Simulation summary

| crystal | case | theory | remark | calculated ΔEg from dopant-induced strain only [eV] |
|---|---|---|---|---|
| diamond (Fd-3m) with Sb on 0.781% of the C sites (1.4×10²¹ cm⁻³) | periodic array of neutral dopants, at the undoped r2SCAN lattice | r2SCAN | not checked against measurements | -0.059 |